Calculated properties

Within hybrid DFT (HSE06), a Ga vacancy near the interface of Al2O3 on GaN(0001) (3.4 Å into the GaN from interface 1, the Ga face, (0001), of GaN against Al2O3, at a site bonded to 4 N) (remark: one site in one model; a metastable level; the defect moves or rebonds away from this site; includes a wider rearrangement of the stack; not converged with the cell's size; this method missed its lab check) is found to have a trap energy ET − Ev in GaN band-edge reference, vertical transition +1 → +2 of 2.05 eV, a relaxation energy after the vertical transition from charge +1 to +2 of 0.99 eV and a mass-weighted atomic displacement on charge capture or emission, ΔQ (+2/+1) of 1.8 amu^½ Å.

Within hybrid DFT (HSE06), H_i near the Si3N4/GaN interface, both polar faces of GaN (2.5 Å into the amorphous Si3N4 from interface 2, the N face, (000-1), of GaN against Si3N4, bonded to 1 N at charge +1, bonded to 1 Si at charge -1) (remark: one site in one model; a metastable level; the H stays a proton, with its electrons on the stack's own atoms; its depth differs with its charge; this method missed its lab check; includes rebonding) is found to have a trap energy ET − Ev in GaN band-edge reference, vertical transition -1 → 0 of 0.67 eV, a relaxation energy after the vertical transition from charge -1 to 0 of 1.83 eV and a mass-weighted atomic displacement on charge capture or emission, ΔQ (0/-1) of 10.1 amu^½ Å.